First-principles data

At the DFT-HSE06 level, the oxygen vacancy near the interface between amorphous Al2O3 and ZnO(11-20) (z = 0.5 Å into amorphous Al2O3, with z = 0 at interface 1) (remark: one site in one model; shallow levels aren't counted; a lower structure may be missing) shows a charge state stable throughout the band gap of ZnO of 2 e.